{"formula": "Ag2ScAlO4", "sg": "P2/m", "case": "3 + 3 superlattice", "xc": "DFT (PBEsol)", "calculated band-gap energy [eV]": 1.7}
{"formula": "BaCdBiH", "sg": "P4/nmm, #129", "xc": "PET-OMAD-S (machine-learned potential)", "heat of formation [eV atom⁻¹]": -0.5}
{"formula": "Sr₂MgZnP₂F₂", "sg": "P4̄m2, #115", "case": "superlattice, 1/1 stacking", "xc": "r2SCAN meta-GGA", "mean atomic volume [Å^3/atom]": 19}
{"formula": "Ir4Co3Ni3", "sg": "P4/mmm", "case": "1 + 1 superlattice", "xc": "vdW-DF-cx", "remark": "doubtful: it includes the strain energy of another functional's geometry", "heat of formation [eV atom⁻¹]": 0.1}